Calculated properties

At the r2SCAN meta-GGA level, Pb substituting for Mg (6-fold site) in SrMg5 in P6/mmm (6.67% Pb) shows a volume change per atom of 0.225 %.
According to PET-OMAD-S (machine-learned potential), Cd at the Ca position (Cd_Ca) in cubic Laves phase Rh₂Ca (1 in 8) has a substitution energy E_sub of 1.21 eV.
According to r2SCAN meta-GGA, Fe substituting for Ni in Ru2NiCuAl4 in Cm (1 in 4) has a length of lattice vector a of 5.790 Å, a cell parameter along the b axis of 5.791 Å, a unit cell dimension c of 6.748 Å, a mean distance between the dopant and its 8 nearest neighbours of 2.494 Å and a volume change per atom of -0.354 %.
At the r2SCAN+rVV10 level, Hg at the Al position (Hg_Al) in tetragonal AlCuPt₂ in P4/mmm (1 in 8) shows a substitution energy E_sub of 2.59 eV.
At the rev-vdW-DF2 level, a trigonal Nb₆CN₂(101̄0) slab in P3̄1m (18.4 Å film) shows a work function φ of 3.90 eV.
At the DFT (PBEsol) level, a neutral La vacancy (next to 4 Ag, 8 La and 1 Sr) in SrLa2Ag in P4mm (32-atom cell, from the pure elements) shows a ΔEf of 1.31 eV.
At the mBEEF level, rhombohedral CuAuBa₂ in R3m shows an electronic DOS in a window of about ±0.2 eV centered on the Fermi energy of 0.649 states/eV per atom and an avg. Fermi velocity vF of 3.571 10⁵ m/s.
According to PBEsol0, neutral interstitial O (Oᵢ) in orthorhombic Ti₂FeO₅ in Cmcm (48-atom cell) (remark: doubtful) has a calculated maximum gap around the Fermi energy of 1.367 eV.